DFT results

We ran LDA on r²SCAN+rVV10 geometries on a slab model of the tetragonal Hf0.5Zr0.5O2 (100) surface (P42/nmc, free-standing, 8 cation layers) (indices based on a 3.6 × 3.6 × 5.2 Å unit cell, layered Hf/Zr ordering, 3 adsorbed HCl per face, 37 Å² surface cell) (remark: not checked against measurements) and found that its surface energy σ (mean of both faces, relative to the crystal and free HCl at 0 K) is -0.69 J m-2, its E − E_ref (ref.: bulk monoclinic P21/c with isolated HCl at 0 K) is -115.3 meV per cation and its energy of the parent bulk crystal relative to the bulk monoclinic (P21/c) phase is 84.5 meV per cation.
We ran r²SCAN on r²SCAN+rVV10 geometries on the 8-cation-layer unsupported (100) slab of anatase TiO2 (space group I41/amd) (peroxo groups on both faces, from 3 extra O on each per 72 Å², 2×1 cell) (remark: not checked against measurements) and found that its surface energy σ (mean of both faces, relative to the crystal and free O2 at 0 K) is 1.29 J m-2, its surface peroxide formation energy E_f per extra O atom (bare slab reference, O2 reservoir, negative if favorable) is 0.766 eV and its vacuum-level difference ΔE_vac between the two sides (absolute value) is 0.00 eV.